Simulation summary

Calculations on a surface Zr atom (bonded to 6 O, and to N of the adsorbate; 1.6 Å below the adsorbate-free surface's top heavy atom) beside intact adsorbed 1,2,4-triazole on hydroxylated monoclinic ZrO2 (-111) facet with 4.5 μ-OH groups per nm² (coverage 0.75 per nm²) with HSE06 ΔSCF on r2SCAN+rVV10 geometries (remark: its lab check passed, but had no case like this; its calibration, in a metal, may not carry over; less sure for a transition metal in a compound) yield a core-level Zr 3d5/2 binding energy (from the vacuum level of the adsorbate-free surface, calibrated to one measured line) of 185.89 eV.